Simulation summary

[r2SCAN meta-GGA] tungsten [No. 229], Ir diffusion via vacancies, substituting for W, as a complex with a vacant W site: Bader charge of Ir (in the lowest state) = -1.27 e, magnetic moment of Ir (in the lowest state) = 0 μB, relaxation volume (in the lowest state) = -7.1 Å³, shortest Ir-W distance (in the lowest state) = 2.74 Å
[r2SCAN meta-GGA] osmium [No. 194], Ir at a substitutional site (Ir_{Os}): Bader charge of Ir = -0.33 e, magnetic moment of Ir = 0 μB, relaxation volume = 0.1 Å³, shortest Ir-Os distance = 2.68 Å
[r2SCAN on r2SCAN+rVV10 geometries] bare Ir(111), surface Ir atom (bonded to 9 Ir, and to C and Co of the adsorbate; 0.1 Å above the adsorbate-free surface's top heavy atom; one of 3 alike) beside intact adsorbed dicobalt hexacarbonyl tert-butylacetylene, coverage 0.63 per nm² (remark: partly dissociated, with a bond stretched by over 18%; at best metastable, as a reacted form is lower): Bader charge of Ir (ground state) = 0.02 e, Bader charge of Ir (with the core hole, counting its charge) = -0.14 e, range of the initial-state Ir 4f7/2 shifts over the like atoms (highest less lowest) = 0.20 eV